Simulation summary

With rev-vdW-DF2, we obtain for the band of the C-H stretch of CH3 bonded to N (mixed with the antisymmetric C-H stretch of CH3 bonded to N; the higher in wavenumber of 2 such; one mode per cell) at the reacting site after the step La-O-H* + Hf(NMe2)4 → La-O-Hf(NMe2)3* + HNMe2 (earlier: LaCp3 binds at O-H and loses Cp as CpH, then H2O replaces the grafted group's Cp with OH, releasing CpH (twice)) on hydroxylated α-cristobalite SiO2(101) (single silanols, 4.9 OH/nm²) (1.6 nm² supercell) (remark: not checked against measurements; other bonds also changed, which the equation doesn't show; the product may have lower forms) an infrared intensity per cell for polarization perpendicular to the surface of 56 km/mol.